First-principles data

crystal; case; theory; remark; result
interstitial F at the coincidence interface of C54 TiSi2(001) with Si-terminated 3C-SiC(111); one solute atom per 0.59 nm², matched at 3:7 surface cells, rotated by 10.7°, SiC strained by 1.6% and 1%, with a the shortest axis and c the longest; r²SCAN; "this method missed its lab check; an idealized interface, with no sites tried inside the SiC; includes a transfer of charge that parted faces wouldn't have"; "Rice-Wang change in the work of separation per solute atom (negative if embrittling) (solute on the SiC fracture surface) -3.30 eV; change in the work of separation per area (solute on the SiC fracture surface) -0.90 J/m²"
WSi2 (C11b) (211) twin boundary with S on Si sites; 1 solute atom per 0.85 nm²; r²SCAN; not checked against measurements; "Rice-Wang change in the work of separation per solute atom (negative if embrittling) (solute left where the cleavage finds it) -1.82 eV; change in the work of separation per area (solute left where the cleavage finds it) -0.34 J/m²; free-surface segregation energy from a substitutional site in bulk WSi2 (negative if bound) (solute left where the cleavage finds it) -3.22 eV"
Zn at the Σ7 (321)[-111] symmetric tilt grain boundary in fcc Cu; one solute atom per 0.96 nm²; r²SCAN; only its sign was checked against measurements; "Rice-Wang change in the work of separation per solute atom (negative if embrittling) (solute left where the cleavage finds it) -0.10 eV; change in the work of separation per area (solute left where the cleavage finds it) -0.02 J/m²"
interstitial H at the (101)[010] symmetric tilt grain boundary in θ-CuAl2; one solute atom per 0.92 nm²; r²SCAN; "not checked against measurements; a lower structure of the clean boundary exists"; "Rice-Wang change in the work of separation per solute atom (negative if embrittling) (solute at its most stable site on either fracture surface) -0.65 eV; change in the work of separation per area (solute at its most stable site on either fracture surface) -0.11 J/m²; free-surface segregation energy from an interstitial site in bulk CuAl2 (negative if bound) (solute at its most stable site on either fracture surface) -0.79 eV"